Relaxed structures from a DFT study of Ag on Ga's site in GaAlSb2 (P-4m2)

They can include metastable forms and reference structures, such as a clean host or a free molecule. Learned potentials proposed many of the starting structures, and made any amorphous part.

A periodic cell (AgAl12Ga11Sb24, charge -2), relaxed in r2SCAN+rVV10:
48
Lattice="-4.3383 -8.6766 -6.1288 4.3383 -8.6766 6.1288 -8.6766 4.3383 6.1288" pbc="T T T"
Al -2.199 -10.898 -3.061
Al -6.467 -6.465 -3.07
Al -2.201 -6.445 -3.049
Sb -6.503 -8.673 -1.556
Sb -2.161 -8.672 -1.579
Sb -2.156 -13.057 -1.523
Sb -6.483 -4.315 -1.506
Sb -2.131 -4.301 -1.501
Ga -8.665 -8.678 -0.004
Ga -4.32 -8.666 -0.039
Ga -0.018 -8.68 -0.022
Ga -8.68 -4.315 -0.037
Ga -4.309 -4.314 0.004
Ga -0.023 -13.048 0.058
Ga 0.011 -4.309 0.062
Sb 0.015 -15.176 1.549
Sb -4.329 -10.832 1.481
Sb -0.016 -10.842 1.49
Sb -8.691 -6.493 1.511
Sb -4.344 -6.507 1.512
Sb -0.019 -6.52 1.492
Sb -8.694 -2.168 1.535
Sb -4.321 -2.144 1.521
Sb 0.008 -2.179 1.551
Al -6.472 -10.875 3.059
Al -2.174 -10.841 3.055
Al 2.126 -10.821 3.062
Al 2.126 -6.558 3.062
Al -6.523 -6.519 3.061
Al -2.176 -6.521 3.064
Al -2.133 -2.205 3.066
Al -6.502 -2.149 3.057
Sb -6.471 -13.013 4.572
Sb -6.547 -8.691 4.601
Sb -2.211 -8.683 4.609
Sb 2.175 -8.693 4.574
Sb -2.199 -4.36 4.621
Sb -6.505 -4.334 4.592
Sb -6.511 0.014 4.607
Ag -8.657 -13.015 6.117
Ga -4.38 -8.678 6.134
Ga 0.024 -8.682 6.051
Ga 0.003 -4.362 6.121
Ga -4.354 -4.353 6.166
Sb 0.029 -6.543 7.628
Sb -4.344 -6.525 7.681
Sb -4.342 -2.167 7.67
Al -2.12 -6.478 9.188

A periodic cell (AgAl12Ga11Sb24), relaxed in r2SCAN+rVV10:
48
Lattice="-4.3383 -8.6766 -6.1288 4.3383 -8.6766 6.1288 -8.6766 4.3383 6.1288" pbc="T T T"
Al -6.523 -6.506 -3.053
Sb -2.173 -13.088 -1.543
Sb -6.525 -8.686 -1.511
Sb -2.157 -8.684 -1.537
Sb -6.477 -4.321 -1.513
Sb -2.154 -4.296 -1.517
Ga -8.666 -4.335 -0.052
Ga -4.33 -8.674 -0.03
Ga -4.317 -4.329 -0.001
Ag 0 -0.008 0.011
Sb -4.33 -10.857 1.472
Sb -0.004 -10.892 1.48
Sb -8.68 -6.499 1.516
Sb -4.35 -6.516 1.51
Sb -0.016 -6.495 1.485
Sb -8.672 -2.176 1.52
Sb -4.336 -2.155 1.52
Sb 0.005 -15.192 1.627
Sb 0.001 -2.174 1.626
Al -6.467 -10.902 3.034
Al -2.171 -10.868 3.02
Al 2.135 -6.577 3.028
Al -2.178 -6.525 3.035
Al -10.83 -6.544 3.081
Al -6.519 -6.524 3.053
Al -6.505 -2.161 3.054
Al -2.183 -2.194 3.086
Al -10.821 -2.148 3.08
Sb -6.489 -13.018 4.614
Sb -6.517 -8.716 4.583
Sb -2.204 -8.701 4.576
Sb 2.159 -8.705 4.601
Sb -2.183 -4.382 4.61
Sb -6.5 -4.346 4.593
Sb -6.492 0.017 4.604
Ga -0.009 -8.706 6.04
Ga -8.686 -8.773 6.096
Ga -4.355 -8.693 6.106
Ga -4.34 -4.361 6.134
Ga 0.004 -4.374 6.105
Ga -8.675 -4.349 6.096
Ga -8.662 0.072 6.114
Ga -4.341 -0.018 6.155
Sb 0.012 -6.554 7.62
Sb -4.329 -6.534 7.66
Sb -4.336 -2.202 7.669
Al -6.529 -6.492 9.15
Al -2.13 -6.478 9.174

A periodic cell (AgAl12Ga11Sb24, atomic moments summing to 1.1 μB), relaxed in r2SCAN+rVV10:
48
Lattice="-4.3383 -8.6766 -6.1288 4.3383 -8.6766 6.1288 -8.6766 4.3383 6.1288" pbc="T T T"
Al -6.507 -6.511 -3.091
Sb -2.186 -13.031 -1.522
Sb -6.502 -8.684 -1.542
Sb -2.168 -8.679 -1.548
Sb -6.446 -4.336 -1.543
Sb -2.141 -4.324 -1.536
Ga -0.029 -12.998 0.003
Ga -8.661 -8.686 0.007
Ga -4.33 -8.673 -0.019
Ga -8.607 -4.346 -0.03
Ga -4.298 -4.334 -0.012
Sb 0.009 -15.138 1.536
Sb -4.344 -10.841 1.511
Sb -0.009 -10.827 1.528
Sb -8.663 -6.509 1.517
Sb -4.338 -6.508 1.507
Sb -0.004 -6.521 1.517
Sb -8.663 -2.178 1.515
Sb -4.338 -2.161 1.502
Sb 0.01 -2.229 1.531
Al -10.848 -6.523 3.047
Al -10.839 -2.159 3.046
Al -2.164 -2.177 3.042
Al -6.493 -10.861 3.088
Al -2.182 -10.839 3.059
Al 2.152 -10.813 3.076
Al -6.502 -6.509 3.061
Al -2.179 -6.505 3.053
Al 2.149 -6.533 3.074
Al -6.496 -2.17 3.052
Sb -6.43 -13.011 4.641
Sb -6.535 -8.674 4.612
Sb -2.243 -8.67 4.603
Sb 2.113 -8.672 4.643
Sb -6.5 -4.338 4.597
Sb -2.187 -4.343 4.601
Sb -6.484 -0.005 4.599
Ga -4.385 -8.668 6.147
Ga -0.063 -8.683 6.079
Ga -8.678 -4.338 6.1
Ga -4.344 -4.338 6.146
Ga -0.019 -4.337 6.124
Ga -8.656 -0.015 6.112
Sb -0.013 -6.517 7.636
Sb -4.34 -6.5 7.681
Sb -4.334 -2.179 7.68
Al -2.157 -6.483 9.214
Ag -4.329 -4.345 12.24

A periodic cell (AgAl12Ga11Sb24, charge -1, atomic moments summing to 0.6 μB), relaxed in r2SCAN+rVV10:
48
Lattice="-4.3383 -8.6766 -6.1288 4.3383 -8.6766 6.1288 -8.6766 4.3383 6.1288" pbc="T T T"
Al -6.502 -6.479 -3.057
Al -2.168 -10.872 -3.048
Al -2.161 -6.459 -3.043
Sb -2.171 -13.059 -1.536
Sb -6.515 -8.67 -1.534
Sb -2.153 -8.665 -1.546
Sb -6.479 -4.309 -1.511
Sb -2.146 -4.287 -1.509
Ga -0.021 -13.071 0.004
Ga -8.671 -8.673 0.013
Ga -4.327 -8.661 -0.033
Ga -8.671 -4.316 -0.042
Ga -4.315 -4.314 0.006
Sb -0.006 -10.862 1.49
Sb -4.33 -10.833 1.478
Sb -8.683 -6.485 1.514
Sb -4.347 -6.504 1.512
Sb -0.016 -6.487 1.492
Sb -8.68 -2.161 1.525
Sb -4.33 -2.14 1.52
Sb 0.013 -15.169 1.601
Sb 0.007 -2.161 1.598
Al -6.469 -10.874 3.048
Al -2.173 -10.844 3.04
Al 2.141 -10.812 3.046
Al 2.132 -6.554 3.047
Al -6.52 -6.508 3.06
Al -2.178 -6.513 3.053
Al -2.162 -2.19 3.081
Al -6.504 -2.143 3.058
Sb -6.477 -13.001 4.593
Sb -6.531 -8.69 4.592
Sb -2.21 -8.682 4.594
Sb 2.163 -8.685 4.59
Sb -2.193 -4.362 4.618
Sb -6.505 -4.327 4.593
Sb -6.499 0.03 4.605
Ga 0.003 -8.684 6.049
Ag -8.664 -13.005 6.128
Ga -4.37 -8.672 6.124
Ga 0 -4.356 6.117
Ga -8.678 -4.333 6.114
Ga -8.662 0.067 6.147
Ga -4.351 -4.345 6.152
Sb 0.018 -6.538 7.625
Sb -4.336 -6.516 7.671
Sb -4.339 -2.171 7.669
Al -2.126 -6.465 9.184

A periodic cell (AgAl12Ga11Sb24, charge +2), relaxed in r2SCAN+rVV10:
48
Lattice="-4.3383 -8.6766 -6.1288 4.3383 -8.6766 6.1288 -8.6766 4.3383 6.1288" pbc="T T T"
Al -6.527 -6.546 -3.12
Sb -6.411 -4.351 -1.572
Sb -2.139 -4.355 -1.568
Sb -2.211 -13.002 -1.506
Sb -6.495 -8.703 -1.546
Sb -2.183 -8.692 -1.548
Ga -0.034 -12.935 -0.031
Ga -8.641 -8.7 0.015
Ga -4.337 -8.678 -0.021
Ga -8.539 -4.363 -0.032
Ga -4.28 -4.358 -0.042
Sb -0.015 -15.109 1.484
Sb -4.362 -10.838 1.542
Sb -8.643 -6.519 1.519
Sb -4.333 -6.512 1.501
Sb 0.007 -6.538 1.543
Sb 0.002 -2.284 1.475
Sb -8.64 -2.182 1.51
Sb -4.346 -2.18 1.475
Sb -0.009 -10.797 1.568
Al -10.85 -6.509 3
Al -2.182 -6.494 3.042
Al -10.84 -2.205 2.989
Al -6.48 -2.191 3.041
Al -2.173 -2.172 2.998
Al -6.508 -10.845 3.125
Al -2.194 -10.829 3.065
Al 2.165 -10.802 3.102
Al -6.486 -6.501 3.055
Al 2.166 -6.508 3.091
Sb -2.265 -8.652 4.612
Sb -6.521 -8.649 4.638
Sb -6.497 -4.341 4.61
Sb -2.184 -4.331 4.593
Sb -6.449 -0.029 4.6
Sb -6.397 -13.004 4.711
Sb 2.076 -8.645 4.728
Ga -8.64 -0.08 6.048
Ga -0.124 -8.669 6.109
Ga -8.68 -4.338 6.08
Ga -4.337 -4.322 6.136
Ga -0.043 -4.314 6.133
Ag -8.66 4.322 6.109
Ga -4.386 -8.652 6.173
Sb -4.345 -6.47 7.701
Sb -0.052 -6.488 7.664
Sb -4.326 -2.189 7.704
Al -2.192 -6.487 9.249

A periodic cell (AgAl12Ga11Sb24, charge +2, atomic moments summing to 1 μB), relaxed in r2SCAN+rVV10:
48
Lattice="-4.3383 -8.6766 -6.1288 4.3383 -8.6766 6.1288 -8.6766 4.3383 6.1288" pbc="T T T"
Ag -4.332 -8.676 -6.086
Al -6.534 -6.499 -3.056
Sb -2.178 -13.027 -1.494
Sb -6.498 -8.684 -1.527
Sb -2.168 -8.684 -1.526
Sb -6.505 -4.319 -1.509
Sb -2.175 -4.317 -1.517
Ga -4.332 -8.673 -0.017
Ga -8.67 -4.345 0.012
Ga -4.332 -4.334 -0.003
Sb -4.348 -10.842 1.517
Sb -0.003 -10.83 1.538
Sb -8.668 -6.519 1.528
Sb -4.341 -6.507 1.513
Sb -0.005 -6.51 1.519
Sb -8.675 -2.161 1.528
Sb -4.333 -2.158 1.517
Sb -0.018 -15.122 1.58
Sb 0.013 -2.242 1.561
Al -2.181 -10.85 3.047
Al -2.174 -6.501 3.042
Al -6.498 -2.182 3.044
Al -6.514 -10.846 3.055
Al -10.831 -6.527 3.06
Al -6.498 -6.511 3.054
Al -10.838 -2.168 3.058
Al -2.17 -2.181 3.051
Sb -6.481 -13.023 4.601
Sb -6.507 -8.679 4.607
Sb -2.182 -8.673 4.589
Sb 2.144 -8.66 4.59
Sb -2.18 -4.35 4.609
Sb -6.502 -4.341 4.602
Sb -6.487 -0.011 4.601
Ga -8.671 -8.67 6.106
Ga -4.337 -8.683 6.113
Ga -0.007 -8.673 6.113
Ga -8.67 -4.339 6.092
Ga -4.342 -4.34 6.125
Ga -0.021 -4.332 6.12
Ga -8.661 -0.011 6.078
Ga -4.323 -0.007 6.119
Sb -4.332 -6.513 7.644
Sb -0.009 -6.499 7.648
Sb -4.338 -2.174 7.653
Al -6.492 -6.51 9.169
Al -2.175 -6.52 9.181
Al -6.511 -2.145 9.165

A periodic cell (AgAl12Ga11Sb24, charge +1, atomic moments summing to 0.5 μB), relaxed in r2SCAN+rVV10:
48
Lattice="-4.3383 -8.6766 -6.1288 4.3383 -8.6766 6.1288 -8.6766 4.3383 6.1288" pbc="T T T"
Al -6.513 -6.532 -3.1
Sb -6.44 -4.345 -1.552
Sb -2.181 -13.053 -1.534
Sb -6.5 -8.699 -1.539
Sb -2.166 -8.691 -1.544
Sb -2.137 -4.326 -1.549
Ga -4.33 -8.684 -0.026
Ga -8.601 -4.366 -0.048
Ga -4.291 -4.349 -0.033
Sb 0.015 -15.158 1.55
Sb -4.342 -10.859 1.504
Sb -0.002 -10.851 1.512
Sb -8.654 -6.523 1.512
Sb -4.335 -6.518 1.497
Sb 0 -6.52 1.504
Sb -8.65 -2.193 1.504
Sb -4.33 -2.173 1.485
Sb 0.024 -2.234 1.544
Al -2.176 -10.855 3.035
Al -10.827 -6.53 3.043
Al -6.495 -6.519 3.045
Al -2.175 -6.515 3.03
Al 2.153 -6.547 3.045
Al -10.818 -2.178 3.035
Al -6.484 -2.184 3.032
Al -2.164 -2.183 3.028
Al -6.492 -10.88 3.068
Sb -6.435 -13.027 4.646
Sb -6.519 -8.691 4.599
Sb -2.231 -8.682 4.587
Sb 2.124 -8.681 4.64
Sb -2.174 -4.359 4.588
Sb -6.494 -4.349 4.59
Sb -6.469 -0.015 4.589
Ga -8.691 -8.694 6.091
Ga -4.37 -8.687 6.126
Ga -0.057 -8.695 6.057
Ga -8.672 -4.347 6.081
Ga -4.331 -4.348 6.118
Ga -0.01 -4.349 6.106
Ga -8.643 -0.008 6.075
Ga -4.319 -0.024 6.13
Ag -8.668 4.319 6.11
Sb -0.012 -6.528 7.627
Sb -4.332 -6.511 7.661
Sb -4.33 -2.202 7.668
Al -6.515 -6.483 9.173
Al -2.157 -6.497 9.191

A periodic cell (AgAl12Ga11Sb24, charge +1, atomic moments summing to 1.6 μB), relaxed in r2SCAN+rVV10:
48
Lattice="-4.3383 -8.6766 -6.1288 4.3383 -8.6766 6.1288 -8.6766 4.3383 6.1288" pbc="T T T"
Ag -4.325 -8.687 -6.098
Al -6.514 -6.511 -3.067
Sb -2.173 -13.031 -1.506
Sb -6.494 -8.696 -1.545
Sb -2.171 -8.693 -1.544
Sb -6.507 -4.338 -1.522
Sb -2.167 -4.336 -1.52
Ga -4.33 -8.684 -0.017
Ga -8.671 -4.356 0.013
Ga -4.334 -4.347 -0.006
Sb -0.008 -15.124 1.546
Sb -4.342 -10.854 1.509
Sb 0 -10.833 1.529
Sb -8.668 -6.537 1.515
Sb -4.339 -6.519 1.508
Sb -0.002 -6.535 1.52
Sb 0.011 -2.259 1.534
Sb -8.679 -2.177 1.521
Sb -4.333 -2.177 1.514
Al -2.173 -6.519 3.05
Al -6.502 -2.193 3.046
Al -2.162 -2.198 3.047
Al -6.511 -10.853 3.054
Al -2.177 -10.86 3.051
Al -10.841 -6.539 3.05
Al -6.499 -6.524 3.053
Al -10.848 -2.172 3.056
Sb -6.468 -13.033 4.574
Sb -6.512 -8.688 4.6
Sb -2.182 -8.689 4.589
Sb 2.14 -8.678 4.577
Sb -6.503 -4.354 4.592
Sb -2.18 -4.36 4.601
Sb -6.501 -0.027 4.593
Ga -8.675 -8.664 6.119
Ga -4.343 -8.694 6.117
Ga -0.005 -8.69 6.122
Ga -4.343 -4.353 6.125
Ga -8.674 -4.348 6.094
Ga -0.016 -4.348 6.119
Ga -8.666 -0.041 6.106
Ga -4.328 -0.023 6.105
Sb -4.335 -6.523 7.639
Sb -0.001 -6.514 7.643
Sb -4.336 -2.183 7.642
Al -6.495 -6.525 9.178
Al -2.174 -6.535 9.182
Al -6.505 -2.16 9.174

A periodic cell (AgAl24Ga23Sb48), relaxed in r2SCAN+rVV10:
96
Lattice="8.6766 0 -12.2576 4.3383 13.0149 -6.1288 8.6766 4.3383 12.2576" pbc="T T T"
Sb 10.878 8.703 -13.825
Sb 10.864 13.037 -13.811
Sb 15.177 13.023 -13.82
Ga 13.024 8.684 -12.271
Ga 13.022 13.014 -12.276
Ga 8.645 4.357 -12.213
Sb 8.683 6.542 -10.751
Sb 8.706 10.85 -10.769
Sb 17.337 15.16 -10.767
Sb 8.685 2.179 -10.738
Sb 13.013 6.507 -10.75
Sb 13.03 10.851 -10.745
Al 6.527 2.214 -9.215
Al 10.803 2.213 -9.2
Al 10.843 6.508 -9.203
Al 6.527 10.826 -9.22
Al 15.197 10.837 -9.197
Al 10.855 10.85 -9.205
Al 15.182 15.177 -9.207
Sb 6.52 8.655 -7.663
Sb 10.841 8.684 -7.672
Sb 15.188 8.666 -7.66
Sb 10.889 13.012 -7.654
Sb 15.207 13.01 -7.657
Sb 6.491 4.334 -7.632
Sb 10.861 4.356 -7.64
Sb 6.581 12.926 -7.634
Ga 13.004 8.681 -6.155
Ga 4.317 4.324 -6.099
Ga 8.678 4.344 -6.136
Ga 13.019 4.345 -6.117
Ga 4.348 8.646 -6.138
Ga 8.68 8.677 -6.139
Ga 8.716 13.012 -6.137
Ga 13.047 13.015 -6.133
Ga 17.381 13.02 -6.143
Sb 4.312 2.133 -4.575
Sb 8.673 2.169 -4.619
Sb 4.33 6.476 -4.587
Sb 8.67 6.513 -4.609
Sb 13.001 6.531 -4.62
Sb 4.418 10.777 -4.642
Sb 8.711 10.841 -4.609
Sb 13.028 10.842 -4.617
Sb 17.351 10.844 -4.614
Sb 13.014 15.188 -4.614
Sb 17.363 15.205 -4.645
Al 6.503 2.163 -3.068
Al 6.507 6.512 -3.064
Al 10.837 6.507 -3.075
Al 15.139 6.473 -3.058
Al 6.533 10.835 -3.072
Al 10.867 10.836 -3.067
Al 15.186 10.832 -3.067
Al 19.505 10.845 -3.062
Al 10.836 15.177 -3.08
Al 15.197 15.186 -3.089
Al 19.551 15.238 -3.139
Sb 2.133 4.322 -1.506
Sb 6.478 4.333 -1.53
Sb 10.798 4.335 -1.543
Sb 15.159 4.31 -1.546
Sb 6.532 8.672 -1.51
Sb 10.856 8.671 -1.525
Sb 15.193 8.657 -1.527
Sb 10.848 13.009 -1.534
Sb 15.189 13.015 -1.542
Ga 12.989 4.358 -0.073
Ga 4.313 4.329 -0.009
Ga 8.648 4.334 -0.019
Ga 8.698 8.672 0.009
Ga 13.021 8.673 -0.007
Ga 8.656 13.004 -0.035
Ga 13.017 13.023 -0.008
Ga 17.366 13.042 -0.037
Sb 4.319 2.165 1.522
Sb 8.686 6.499 1.52
Sb 13.03 6.5 1.503
Sb 13.023 10.848 1.512
Sb 8.687 10.852 1.517
Sb 13.011 15.183 1.526
Al 10.807 15.205 3.046
Al 6.51 6.497 3.053
Al 10.864 6.503 3.052
Al 10.854 10.845 3.064
Al 15.186 10.836 3.059
Sb 6.507 4.33 4.598
Sb 10.86 4.335 4.59
Sb 10.848 8.667 4.607
Sb 10.866 13.018 4.592
Ga 8.684 4.326 6.118
Ga 13.024 4.343 6.111
Ga 8.673 8.661 6.135
Sb 8.653 6.485 7.661
Al 10.788 6.468 9.245
Ag 8.672 4.347 12.24

A periodic cell (AgAl24Ga23Sb48, charge -1, atomic moments summing to 0.5 μB), relaxed in r2SCAN+rVV10:
96
Lattice="8.6766 0 -12.2576 4.3383 13.0149 -6.1288 8.6766 4.3383 12.2576" pbc="T T T"
Al 10.872 10.862 -15.356
Sb 10.853 8.684 -13.794
Sb 10.856 13.033 -13.804
Sb 15.177 13.016 -13.815
Ga 8.682 8.692 -12.268
Ga 13.017 8.681 -12.259
Ga 13.022 13.015 -12.277
Ga 8.663 4.337 -12.206
Sb 8.693 10.853 -10.757
Sb 17.345 15.168 -10.757
Sb 8.683 2.184 -10.72
Sb 8.679 6.538 -10.739
Sb 13.015 6.509 -10.738
Sb 13.022 10.856 -10.735
Al 6.537 2.209 -9.207
Al 10.809 2.209 -9.193
Al 6.511 6.51 -9.189
Al 10.842 6.511 -9.195
Al 15.195 10.842 -9.197
Al 6.537 10.857 -9.199
Al 10.848 10.855 -9.2
Sb 6.501 8.678 -7.656
Sb 10.831 8.688 -7.664
Sb 15.185 8.676 -7.651
Sb 10.89 13.021 -7.65
Sb 15.209 13.016 -7.657
Sb 6.491 4.346 -7.633
Sb 10.868 4.359 -7.633
Sb 6.563 12.966 -7.637
Ga 12.999 8.686 -6.15
Ga 8.706 13.017 -6.152
Ga 4.353 0.003 -6.142
Ga 4.333 4.337 -6.106
Ga 8.679 4.347 -6.136
Ga 13.02 4.353 -6.107
Ga 4.341 8.666 -6.109
Ga 8.665 8.693 -6.134
Ga 13.049 13.021 -6.134
Ga 17.378 13.022 -6.135
Sb 4.329 2.157 -4.596
Sb 8.675 2.173 -4.617
Sb 4.325 6.488 -4.587
Sb 8.669 6.523 -4.61
Sb 13.007 6.542 -4.61
Sb 4.378 10.8 -4.611
Sb 17.352 10.85 -4.608
Sb 8.688 10.859 -4.602
Sb 13.025 10.851 -4.612
Sb 13.014 15.191 -4.6
Sb 17.363 15.201 -4.622
Al 6.51 2.167 -3.07
Al 10.845 2.17 -3.077
Al 6.504 6.513 -3.062
Al 10.836 6.51 -3.07
Al 15.15 6.473 -3.05
Al 6.507 10.824 -3.068
Al 10.854 10.84 -3.069
Al 15.186 10.828 -3.058
Al 19.511 10.837 -3.052
Al 15.198 15.182 -3.074
Al 2.16 2.129 -3.03
Sb 2.139 4.322 -1.509
Sb 6.477 4.339 -1.525
Sb 10.799 4.339 -1.531
Sb 15.154 4.323 -1.533
Sb 6.528 8.671 -1.498
Sb 10.853 8.677 -1.516
Sb 15.2 8.66 -1.516
Sb 10.847 13.012 -1.524
Sb 15.183 13.013 -1.527
Ga 12.996 4.343 -0.061
Ga 4.312 4.327 0
Ga 8.645 4.332 -0.012
Ag 17.35 4.349 -0.009
Ga 8.692 8.665 0.019
Ga 13.027 8.669 0.002
Ga 8.653 13.01 -0.029
Ga 13.015 13.025 0.009
Sb 4.321 2.165 1.53
Sb 8.684 6.494 1.534
Sb 13.029 6.496 1.515
Sb 13.02 10.849 1.524
Sb 8.688 10.855 1.52
Sb 13.015 15.19 1.544
Al 6.496 2.167 3.06
Al 6.508 6.501 3.066
Al 10.866 6.501 3.06
Al 10.852 10.85 3.072
Al 10.811 15.213 3.061
Sb 6.509 4.337 4.613
Sb 10.851 4.336 4.605
Sb 10.848 8.673 4.613
Sb 10.865 13.026 4.601
Ga 8.682 4.333 6.138
Ga 8.676 8.661 6.142
Sb 8.668 6.498 7.677

A periodic cell (AgAl24Ga23Sb48, charge +1, atomic moments summing to 0.5 μB), relaxed in r2SCAN+rVV10:
96
Lattice="8.6766 0 -12.2576 4.3383 13.0149 -6.1288 8.6766 4.3383 12.2576" pbc="T T T"
Sb 10.873 8.69 -13.818
Sb 10.867 13.031 -13.815
Sb 15.183 13.018 -13.811
Ga 13.023 8.684 -12.277
Ga 13.021 13.012 -12.276
Sb 8.633 2.207 -10.778
Sb 13.016 6.512 -10.75
Sb 8.685 6.557 -10.754
Sb 8.712 10.848 -10.768
Sb 13.033 10.847 -10.751
Sb 17.366 15.187 -10.744
Al 10.8 2.17 -9.239
Al 10.845 6.505 -9.208
Al 6.542 10.825 -9.217
Al 10.861 10.842 -9.207
Al 15.196 10.834 -9.202
Al 15.19 15.175 -9.209
Sb 10.849 4.332 -7.667
Sb 6.524 8.653 -7.658
Sb 10.855 8.675 -7.664
Sb 15.191 8.669 -7.656
Sb 6.573 12.939 -7.665
Sb 10.885 13.01 -7.665
Sb 15.201 13.005 -7.665
Sb 6.491 4.338 -7.639
Ga 8.677 4.336 -6.147
Ga 13.023 4.338 -6.141
Ga 4.35 8.621 -6.131
Ga 8.688 8.677 -6.143
Ga 13.02 8.683 -6.143
Ag 4.35 13.011 -6.143
Ga 8.712 13.012 -6.145
Ga 13.039 13.019 -6.14
Ga 17.367 13.012 -6.144
Sb 4.323 2.135 -4.594
Sb 8.678 2.167 -4.624
Sb 4.333 6.458 -4.588
Sb 8.678 6.507 -4.622
Sb 13.006 6.515 -4.619
Sb 4.388 10.758 -4.645
Sb 8.704 10.842 -4.615
Sb 17.351 10.845 -4.608
Sb 13.023 10.851 -4.618
Sb 13.012 15.185 -4.612
Sb 17.353 15.184 -4.628
Al 6.506 2.165 -3.076
Al 6.513 6.499 -3.076
Al 10.839 6.506 -3.079
Al 15.164 6.51 -3.062
Al 6.525 10.836 -3.083
Al 10.861 10.845 -3.069
Al 19.509 10.842 -3.065
Al 15.178 10.856 -3.074
Al 15.185 15.189 -3.081
Al 19.54 15.221 -3.125
Sb 2.141 4.324 -1.504
Sb 6.488 4.328 -1.528
Sb 10.806 4.334 -1.542
Sb 15.12 4.346 -1.525
Sb 6.525 8.662 -1.528
Sb 10.852 8.674 -1.533
Sb 15.177 8.686 -1.533
Sb 10.852 13.016 -1.528
Sb 15.177 13.023 -1.531
Ga 4.32 4.34 -0.008
Ga 8.651 4.336 -0.01
Ga 12.965 4.356 -0.011
Ga 8.689 8.673 -0.009
Ga 13.008 8.678 -0.009
Ga 17.313 8.726 0.012
Ga 8.677 13.013 -0.02
Ga 13.014 13.019 0.006
Ga 17.355 13.051 -0.041
Sb 4.323 2.166 1.51
Sb 8.673 6.504 1.514
Sb 13.002 6.517 1.521
Sb 8.687 10.849 1.507
Sb 13.014 10.843 1.52
Sb 13.029 15.188 1.53
Al 15.178 6.544 3.045
Al 15.183 10.84 3.049
Al 6.5 2.166 3.05
Al 6.505 6.503 3.055
Al 10.836 6.506 3.061
Al 10.843 10.841 3.062
Al 10.858 15.192 3.079
Sb 6.515 4.333 4.597
Sb 10.853 4.336 4.599
Sb 10.839 8.667 4.608
Sb 10.864 13.004 4.608
Ga 8.682 4.333 6.126
Ga 13.024 4.338 6.107
Ga 8.67 8.669 6.137
Ga 12.989 8.658 6.139
Sb 8.669 6.494 7.661
Al 10.81 6.484 9.23

A periodic cell (AgAl24Ga23Sb48, charge -2), relaxed in r2SCAN+rVV10:
96
Lattice="8.6766 0 -12.2576 4.3383 13.0149 -6.1288 8.6766 4.3383 12.2576" pbc="T T T"
Al 10.887 10.809 -15.327
Sb 10.838 8.66 -13.767
Sb 10.856 13.014 -13.815
Sb 15.17 13.008 -13.823
Ga 13.019 8.665 -12.255
Ga 8.706 13.017 -12.271
Ga 13.016 13.016 -12.281
Ga 8.671 4.331 -12.192
Ga 8.685 8.678 -12.246
Sb 8.687 10.848 -10.755
Sb 17.347 15.161 -10.756
Sb 8.677 2.181 -10.723
Sb 8.669 6.532 -10.723
Sb 13.013 6.5 -10.723
Sb 13.025 10.847 -10.741
Al 6.548 2.203 -9.202
Al 10.805 2.205 -9.199
Al 6.512 6.533 -9.172
Al 10.838 6.518 -9.183
Al 15.193 10.849 -9.194
Al 6.545 10.891 -9.183
Al 10.849 10.864 -9.207
Sb 10.827 8.701 -7.66
Sb 6.523 13.019 -7.662
Sb 15.214 13.022 -7.65
Sb 6.498 4.357 -7.646
Sb 10.869 4.353 -7.634
Sb 6.484 8.706 -7.643
Sb 15.186 8.68 -7.648
Sb 10.881 13.02 -7.645
Ga 8.668 13.023 -6.182
Ga 4.349 4.34 -6.125
Ga 8.68 4.354 -6.135
Ga 13.017 4.353 -6.1
Ga 4.339 8.687 -6.063
Ga 8.654 8.701 -6.127
Ga 12.995 8.693 -6.146
Ga 13.044 13.019 -6.133
Ga 17.384 13.025 -6.123
Sb 4.349 2.174 -4.627
Sb 8.682 2.172 -4.619
Sb 4.33 6.484 -4.597
Sb 8.666 6.521 -4.603
Sb 13.01 6.544 -4.609
Sb 4.336 10.835 -4.596
Sb 17.357 10.847 -4.598
Sb 8.66 10.87 -4.607
Sb 13.02 10.851 -4.602
Sb 13.018 15.183 -4.595
Sb 17.372 15.2 -4.608
Al 2.207 2.13 -3.058
Al 6.513 2.163 -3.076
Al 10.848 2.176 -3.073
Al 6.497 6.505 -3.055
Al 10.838 6.511 -3.065
Al 6.466 10.807 -3.077
Al 10.833 10.847 -3.073
Al 15.203 15.185 -3.066
Al 2.172 6.487 -3.044
Al 15.155 6.48 -3.047
Al 15.186 10.834 -3.048
Sb 2.138 4.315 -1.516
Sb 6.478 4.328 -1.523
Sb 10.806 4.34 -1.521
Sb 15.162 4.338 -1.542
Sb 6.529 8.667 -1.501
Sb 10.849 8.68 -1.518
Sb 15.2 8.666 -1.51
Sb 10.845 13.014 -1.52
Sb 15.184 13.016 -1.515
Ga 13.018 4.336 -0.058
Ga 4.306 4.325 0.002
Ga 8.643 4.329 -0.005
Ag 17.348 4.338 -0.006
Ga 8.686 8.659 0.022
Ga 13.026 8.668 0.006
Ga 8.644 13.004 -0.03
Ga 13.014 13.028 0.019
Sb 4.321 2.157 1.527
Sb 8.688 6.489 1.543
Sb 13.033 6.489 1.52
Sb 8.687 10.846 1.523
Sb 13.02 10.845 1.531
Sb 13.018 15.188 1.555
Al 6.493 2.17 3.063
Al 6.509 6.502 3.075
Al 10.871 6.5 3.069
Al 10.851 10.861 3.08
Al 10.814 15.217 3.071
Sb 6.51 4.336 4.621
Sb 10.853 4.335 4.618
Sb 10.846 8.676 4.609
Sb 10.874 13.032 4.613
Ga 8.679 8.662 6.149
Ga 8.681 4.337 6.151
Sb 8.677 6.501 7.685
